DFT-PBEsol predicts that MnCo5Ga4 (space group P4/mmm) has an elastic constant C13 of 174.0 GPa, an elastic constant C33 of 261.4 GPa, an elastic constant C44 of 128.3 GPa, a maximum spin magnetic moment on a single atom of 2.783 μ_B, a polycrystalline Poisson's ratio ν (Hill average) of 0.313 and a longitudinal wave velocity of the polycrystalline aggregate of 5.867 km/s.
DFT (r2SCAN) predicts that CuAl3As2Se2 (space group P-4m2) has an elastic constant C13 of 56.87 GPa, an elastic constant C33 of 105.2 GPa, an elastic constant C44 of 47.85 GPa, a polycrystalline Poisson's ratio ν (Hill average) of 0.284, a longitudinal wave velocity of the polycrystalline aggregate of 5.429 km/s and a transverse sound velocity v_t of the polycrystalline aggregate of 2.981 km/s.
DFT (r2SCAN) predicts that BaHOI (space group P6₃mc) has an elastic constant C13 of 12.18 GPa, an elastic constant C33 of 56.36 GPa, an elastic constant C44 of 4.16 GPa, a polycrystalline Poisson's ratio ν (Hill average) of 0.351, a longitudinal wave velocity of the polycrystalline aggregate of 2.981 km/s and a transverse sound velocity v_t of the polycrystalline aggregate of 1.430 km/s.
DFT-PBEsol predicts that VRh2 (space group I4/mmm) (on the lattice of CrRh2) has an elastic constant C13 of 254.6 GPa, an elastic constant C33 of 455.6 GPa, an elastic constant C44 of 163.3 GPa, a polycrystalline Poisson's ratio ν (Hill average) of 0.327, a longitudinal wave velocity of the polycrystalline aggregate of 6.593 km/s and a transverse sound velocity v_t of the polycrystalline aggregate of 3.344 km/s.
DFT-PBEsol predicts that ZnGa₂GeO₆ (space group R3) has an elastic constant C13 of 118.1 GPa, an elastic constant C33 of 317.9 GPa, an elastic constant C44 of 61.70 GPa, a polycrystalline Poisson's ratio ν (Hill average) of 0.327, a longitudinal wave velocity of the polycrystalline aggregate of 7.031 km/s and a transverse sound velocity v_t of the polycrystalline aggregate of 3.568 km/s.
When SnSe (Pnma) is measured, the longitudinal speed of sound is 2730 m/s (ultrasonic pulse echo) and the transverse speed of sound is 1250 m/s (ultrasonic pulse echo). When SnSe (α, Pnma) is measured, the Poisson's ratio is 0.22. DFT (LDA) predicts that SnSe (space group P-6m2) has an elastic constant C13 of 48.10 GPa, an elastic constant C33 of 149.0 GPa, an elastic constant C44 of 23.16 GPa, a polycrystalline Poisson's ratio ν (Hill average) of 0.364, a longitudinal wave velocity of the polycrystalline aggregate of 3.372 km/s and a transverse sound velocity v_t of the polycrystalline aggregate of 1.559 km/s.
DFT-PBEsol predicts that MgNiGa (space group I4mm) has an elastic constant C13 of 65.33 GPa, an elastic constant C33 of 106.4 GPa, an elastic constant C44 of 76.05 GPa, a polycrystalline Poisson's ratio ν (Hill average) of 0.277, a longitudinal wave velocity of the polycrystalline aggregate of 5.053 km/s and a transverse sound velocity v_t of the polycrystalline aggregate of 2.806 km/s.
DFT-PBEsol gives Fe₆GaGe₂ (space group P-62m) an elastic constant C13 of 148.8 GPa, an elastic constant C33 of 170.5 GPa, an elastic constant C44 of 40.39 GPa, a maximum spin magnetic moment on a single atom of 2.208 μ_B, a polycrystalline Poisson's ratio ν (Hill average) of 0.389 and a longitudinal wave velocity of the polycrystalline aggregate of 5.113 km/s.
DFT (r2SCAN) predicts that VFeGaC (space group P-3m1) has an elastic constant C13 of 145.1 GPa, an elastic constant C33 of 281.2 GPa, an elastic constant C44 of 118.0 GPa, a maximum spin magnetic moment on a single atom of 1.595 μ_B, a polycrystalline Poisson's ratio ν (Hill average) of 0.272 and a longitudinal wave velocity of the polycrystalline aggregate of 6.806 km/s.
hybrid DFT (HSE06) predicts that MnHfSb₂ (space group P-3m1) has an elastic constant C13 of 43.96 GPa, an elastic constant C33 of 106.3 GPa, an elastic constant C44 of 58.81 GPa, a maximum spin magnetic moment on a single atom of 4.474 μ_B, a polycrystalline Poisson's ratio ν (Hill average) of 0.246 and a longitudinal wave velocity of the polycrystalline aggregate of 3.754 km/s.
DFT-PBEsol predicts that Ca₂PH (space group P4/nmm) has an elastic constant C13 of 19.93 GPa, an elastic constant C33 of 156.2 GPa, an elastic constant C44 of 32.38 GPa, a polycrystalline Poisson's ratio ν (Hill average) of 0.213, a longitudinal wave velocity of the polycrystalline aggregate of 6.512 km/s and a transverse sound velocity v_t of the polycrystalline aggregate of 3.931 km/s.
DFT-PBEsol predicts that Pt2NiSn (space group P4/mmm) has an elastic constant C13 of 169.3 GPa, an elastic constant C33 of 310.6 GPa, an elastic constant C44 of 81.67 GPa, a polycrystalline Poisson's ratio ν (Hill average) of 0.333, a longitudinal wave velocity of the polycrystalline aggregate of 4.546 km/s and a transverse sound velocity v_t of the polycrystalline aggregate of 2.273 km/s.